formula  case  functional  remark  static dielectric constant ε$_{0}$ in the a direction  zero-frequency dielectric constant for E ∥ b  static permittivity ε$_{c}$
Ruddlesden-Popper-type Ba$_{3}$Hf$_{2}$O$_{7}$  stress-free, space group I4/mmm, the ideal Ruddlesden-Popper cell's axes a ≤ b, single domain at 0 K and fixed strain  r2SCAN+rVV10 with PBEsol's Born charges and ε∞  -  31.7  31.7  20.8
perovskite polymorph of CaSnO$_{3}$  orthorhombic Pnma, pseudocubic axes a ≤ b ≤ c, single domain at 0 K, cell clamped at its zero-stress geometry  DFT (LDA)  -  23.5  14.3  14.3
anatase-type TiO$_{2}$ with Ti-site co-doping by 1 Er and 1 Ta per 8 formula units  lowest-energy arrangement identified, zero stress, space group P1, ideal anatase setting with a ≤ b, monodomain, clamped (constant-strain) response at 0 K  r2SCAN+rVV10 with its own Born charges and ε∞  this method missed its lab check; the cell is polar, so this may be a frozen ferroelectric's response  52.3  67.6  22.2
perovskite polymorph of AgNbO$_{3}$  SG P21/c, relaxed to stress = 0, a$_{pc}$ ≤ b$_{pc}$ ≤ c$_{pc}$, 1 domain, 0 K, const. strain  DFT-PBEsol  the same calculation in r2SCAN+rVV10 missed its lab check  73.7  73.7  35.2
Ruddlesden-Popper-type Ba$_{3}$Ti$_{2}$O$_{7}$  stress-free, space group Fmm2, the ideal Ruddlesden-Popper cell's axes a ≤ b, single domain at 0 K and fixed strain  DFT-PBEsol  the same calculation in r2SCAN+rVV10 missed its lab check; functionals disagree over twofold along one direction; functionals disagree on how polar it is; the cell is polar, so this may be a frozen ferroelectric's response  70.6  70.6  28.7
perovskite polymorph of RbTaO$_{3}$  stress-free, space group Amm2, pseudocubic axes a ≤ b ≤ c, single domain at 0 K and fixed strain  DFT-PBEsol  the same calculation in r2SCAN+rVV10 missed its lab check; a very soft mode makes the permittivity uncertain along one axis; functionals disagree over twofold along one direction; functionals disagree on whether it's polar; the cell is polar, so this may be a frozen ferroelectric's response; its symmetry isn't settled; one mode may be slightly unstable; the soft mode is very sensitive to the pseudopotentials  12030  84.3  79.6
perovskite polymorph of BaZrO$_{3}$  SG I4/mcm, relaxed to stress = 0, a$_{pc}$ ≤ b$_{pc}$ ≤ c$_{pc}$, 1 domain, 0 K, const. strain  DFT-PBEsol  its symmetry isn't settled  58.0  57.7  53.6
perovskite SmScO3  stress-free, space group Pnma, pseudocubic axes a ≤ b ≤ c, single domain at 0 K and fixed strain  DFT (LDA)  -  24.3  23.3  23.3
perovskite polymorph of LaLuO$_{3}$  orthorhombic Pnma, pseudocubic axes a ≤ b ≤ c, single domain at 0 K, cell clamped at its zero-stress geometry  r2SCAN+rVV10 with PBEsol's Born charges and ε∞  -  32.4  27.4  27.4
Ruddlesden-Popper Ca2HfO4  stress-free, space group Pbca, the ideal Ruddlesden-Popper cell's axes a ≤ b, single domain at 0 K and fixed strain  r2SCAN+rVV10 with PBEsol's Born charges and ε∞  -  19.3  19.3  13.6
perovskite polymorph of CdTiO$_{3}$  stress-free, space group Pna21, pseudocubic axes a ≤ b ≤ c, single domain at 0 K and fixed strain  r2SCAN+rVV10 with its own Born charges and ε∞  this method missed its lab check; the cell is polar, so this may be a frozen ferroelectric's response  183  183  107
perovskite polymorph of CaHfO$_{3}$  orthorhombic Pnma, pseudocubic axes a ≤ b ≤ c, single domain at 0 K, cell clamped at its zero-stress geometry  r2SCAN+rVV10 with PBEsol's Born charges and ε∞  -  34.7  23.4  23.4
perovskite polymorph of KTaO$_{3}$  stress-free, space group Pm-3m, pseudocubic axes a ≤ b ≤ c, single domain at 0 K and fixed strain  DFT (LDA)  the same calculation in r2SCAN+rVV10 missed its lab check; the soft mode is very sensitive to the pseudopotentials  158  162  162
perovskite polymorph of SrSnO$_{3}$  (110)-oriented film under 0% biaxial strain, Pnma phase, pseudocubic axes with a ≤ b, single domain, constant strain, T = 0 K  r2SCAN+rVV10 with its own Born charges and ε∞  not checked against measurements; functionals give different space groups  16.7  15.7  15.0
perovskite polymorph of LaGaO$_{3}$  orthorhombic Pnma, pseudocubic axes a ≤ b ≤ c, single domain at 0 K, cell clamped at its zero-stress geometry  r2SCAN+rVV10 with its own Born charges and ε∞  -  24.0  26.6  26.6
perovskite polymorph of AgTaO$_{3}$  SG R$\bar{3}$c, relaxed to stress = 0, a$_{pc}$ ≤ b$_{pc}$ ≤ c$_{pc}$, 1 domain, 0 K, const. strain  DFT-PBEsol  the same calculation in r2SCAN+rVV10 missed its lab check; the soft mode is very sensitive to the pseudopotentials  346  346  356
perovskite polymorph of SrTiO$_{3}$  (111) film clamped to the lattice of SrVO3, space group P-1, pseudocubic axes a ≤ b ≤ c, single domain at 0 K and fixed strain  r2SCAN+rVV10 with its own Born charges and ε∞  this method missed its lab check; functionals disagree over twofold along one direction; omits the quantum motion that keeps real SrTiO3 non-polar  287  286  260
perovskite polymorph of YAlO$_{3}$  orthorhombic Pnma, pseudocubic axes a ≤ b ≤ c, single domain at 0 K, cell clamped at its zero-stress geometry  r2SCAN+rVV10 with PBEsol's Born charges and ε∞  -  16.4  16.8  16.8
Ruddlesden-Popper-type Sr$_{2}$ZrO$_{4}$  stress-free, space group P42/ncm, the ideal Ruddlesden-Popper cell's axes a ≤ b, single domain at 0 K and fixed strain  r2SCAN+rVV10 with PBEsol's Born charges and ε∞  -  25.2  25.2  14.7
perovskite LaInO3  stress-free, space group Pnma, pseudocubic axes a ≤ b ≤ c, single domain at 0 K and fixed strain  DFT (LDA)  -  28.6  22.7  22.7
TiO$_{2}$ in its rutile form  (111) epilayer with 25% of the coherency strain for RhO$_{2}$, C2/m structure, axes of the rutile prototype with a ≤ b, monodomain at 0 K, mechanically clamped  r2SCAN+rVV10 with its own Born charges and ε∞  this method missed its lab check; its symmetry isn't settled; undoped rutile TiO2 comes out much too soft  230  230  380
perovskite polymorph of NdAlO$_{3}$  SG R$\bar{3}$c, relaxed to stress = 0, a$_{pc}$ ≤ b$_{pc}$ ≤ c$_{pc}$, 1 domain, 0 K, const. strain  DFT (LDA)  functionals give different space groups  22.6  22.7  22.7
perovskite CaTiO3  stress-free, space group Pnma, pseudocubic axes a ≤ b ≤ c, single domain at 0 K and fixed strain  DFT (LDA)  the same calculation in r2SCAN+rVV10 missed its lab check; functionals disagree over twofold along one direction; the soft mode is very sensitive to the pseudopotentials; r2SCAN+rVV10 overestimates undoped CaTiO3's permittivity  155  213  213
perovskite LaYbO3  stress-free, space group Pnma, pseudocubic axes a ≤ b ≤ c, single domain at 0 K and fixed strain  DFT-PBEsol  -  29.1  29.1  39.6
Ruddlesden-Popper Ba3Zr2O7  stress-free, space group I4/mmm, the ideal Ruddlesden-Popper cell's axes a ≤ b, single domain at 0 K and fixed strain  r2SCAN+rVV10 with PBEsol's Born charges and ε∞  functionals give different space groups  42.2  42.2  23.8
TiO$_{2}$ (structure type: anatase)  stress-free, space group I41/amd, the ideal anatase cell's axes a ≤ b, single domain at 0 K and fixed strain  DFT (LDA)  the same calculation in r2SCAN+rVV10 missed its lab check  53.2  53.2  27.4
Ruddlesden-Popper-type Ba$_{2}$HfO$_{4}$  stress-free, space group I4/mmm, the ideal Ruddlesden-Popper cell's axes a ≤ b, single domain at 0 K and fixed strain  r2SCAN+rVV10 with PBEsol's Born charges and ε∞  -  31.6  31.6  18.1
Ruddlesden-Popper-type Ca$_{3}$Zr$_{2}$O$_{7}$  stress-free, space group Cmc21, the ideal Ruddlesden-Popper cell's axes a ≤ b, single domain at 0 K and fixed strain  r2SCAN+rVV10 with PBEsol's Born charges and ε∞  not checked against measurements  25.2  25.2  20.6
Ruddlesden-Popper-type Sr$_{3}$Sn$_{2}$O$_{7}$  stress-free, space group Cmc21, the ideal Ruddlesden-Popper cell's axes a ≤ b, single domain at 0 K and fixed strain  DFT-PBEsol  not checked against measurements  17.7  17.7  13.2
Ruddlesden-Popper-type Sr$_{4}$Hf$_{3}$O$_{10}$  stress-free, space group P21/c, the ideal Ruddlesden-Popper cell's axes a ≤ b, single domain at 0 K and fixed strain  DFT-PBEsol  the Ruddlesden-Popper cell can't hold tilts that may lower it  29.3  29.3  20.1
rutile TiO$_{2}$ with 1 Ti replaced by Zr in a supercell of 8 formula units  stress-free, space group C2/m, the ideal rutile cell's axes a ≤ b, single domain at 0 K and fixed strain  r2SCAN+rVV10 with its own Born charges and ε∞  this method missed its lab check; undoped rutile TiO2 comes out much too soft  155  155  233
perovskite polymorph of PbHfO$_{3}$  SG R3c, relaxed to stress = 0, a$_{pc}$ ≤ b$_{pc}$ ≤ c$_{pc}$, 1 domain, 0 K, const. strain  DFT (LDA)  not checked against measurements; the cell is polar, so this may be a frozen ferroelectric's response  68.8  68.8  69.4